{"formula": "H–Si(100)(2×1) with one Si–H bond per dimer atom", "case": "surface Si atom (bonded to 3 Si, and to B of the adsorbate; level with the adsorbate-free surface's top heavy atom) beside the adsorbed product of the step Si-H* + B2H6 → Si-B2H5* + H2, adsorbate coverage of 0.85 per nm²", "xc": "PBEsol ΔSCF on r²SCAN+rVV10 geometries", "remark": "its lab check passed, but had no case like this; the product may have lower forms", "Si 2p3/2 XPS binding energy referred to the vacuum level of the surface before adsorption and calibrated to a single measured peak [eV]": 104.01, "Si 2p3/2 binding energy shift relative to the substrate peak [eV]": 0.02}
{"formula": "(0001) surface of α-quartz (SiO2) with 9.7 geminal silanol groups per nm²", "case": "surface Si atom (bonded to 3 O, and to O of the adsorbate; 0.6 Å below the adsorbate-free surface's top heavy atom) beside adsorbed atomic O, adsorbate coverage of 0.70 per nm²", "xc": "PBEsol ΔSCF on r²SCAN+rVV10 geometries", "remark": "its lab check passed, but had no case like this; at best metastable, as a reacted form is lower; a bond of the surface opens", "Si 2p3/2 XPS binding energy referred to the vacuum level of the surface before adsorption and calibrated to a single measured peak [eV]": 108.14, "Si 2p3/2 binding energy shift relative to the substrate peak [eV]": -0.29}